| Formula | Symmetry | System | experiment | Method | Theoretical electronic band gap [eV] |
|---|---|---|---|---|---|
| Na4C4P3N | Amm2 | - | - | HSE06 | 3.37 |
| MgBi2N | P63/mmc | - | - | MVS | 0.00 |
| SrRhO6I | P312 | - | - | CAM-B3LYP | 6.78 |
| β-cristobalite SiO2 | I-42d | +1.2% equibiaxial strain in (100) | unstrained SiO2 (phase not stated): band gap 9.0 eV (300 K) | GLLB-SC | 10.20 |
| Co-Ag-Ni compound CoAg4Ni3 | Pm | - | - | PBEsol+DMFT | 0.00 |
| GaAl2P3 | P3m1 | +1.6% uniaxial strain along [0001] | - | PBEsol+D3(BJ) | 1.34 |
| Ba3Ga4Ge2 | C2/m | -1.5% biaxial strain in the (001) plane | - | PBEsol | 0.00 |
| Sn2ZrGe3Se12 | P1 | - | - | HSE06 | 2.04 |